First-principles data

When an added Si atom (bonded to 1 C at 1.98 Å and 3 Si at 2.18 to 2.32 Å; 2.0 Å into the 4H-SiC from the interface) at Si on C's site (charge 0; 2.0 Å into the 4H-SiC from the interface) in a stack of heterostructure of SiO2 on 4H-SiC with (11-20) substrate orientation is calculated with HSE06 (remark: one small model of the interface), the silicon partial atomic charge (IAO scheme, ground state) is 0.07 e.